First-principles data

Ni1 Rh1 Ta4 [I422, #97], in the unit cell of Ta4RhSn | r2SCAN | density of electronic states g(E) within roughly 0.2 eV on either side of the Fermi level 0.916 states/eV per atom | arithmetic mean of the Voigt and Reuss shear moduli 53.04 GPa | Young's modulus (Voigt–Reuss–Hill average) 141.4 GPa | stiffness matrix element C11 222.3 GPa | stiffness matrix element C12 137.7 GPa | stiffness matrix element C13 71.52 GPa
Al1 Nd1 Si2 [P-3m1, #164], biaxially strained by +2.4% in the (0001) plane, cell otherwise fixed | PBEsol | mean nearest-neighbor separation 2.626 Å | minimum distance from Nd to its nearest neighbors 3.040 Å
Mg4La4N4SO3 [Cm], +3% biaxial strain in the (001) plane | PBEsol+D3 | computed bandgap energy 0.72 eV
Pd6 Si1 [P4/mmm, #123], P = 2 GPa | r2SCAN | volumetric change -1.090 %
Ir4Hg3Si [I4/mmm] | r²SCAN+SOC | formation energy 0.34 eV atom⁻¹
GaBiS [C2/m], +0.5% biaxial strain in the (100) plane | r²SCAN+D3(BJ) | computed bandgap energy 0.32 eV
In1 Pd5 Zr4 [P4/mmm, #123], under uniaxial strain of -1% in the [110] direction | MACE-MPA-0 (machine-learned potential) | strain energy per atom 0.362 meV per atom | applied uniaxial stress (σ > 0 for tension) -0.597 GPa
Hf4 Mo1 Si3 [I4/mcm, #140], biaxially strained by +1.6% in the (110) plane, cell otherwise fixed | r2SCAN | mean nearest-neighbor separation 2.685 Å | minimum distance from Hf to its nearest neighbors 2.736 Å | longest Hf–neighbour distance in the first coordination sphere 3.432 Å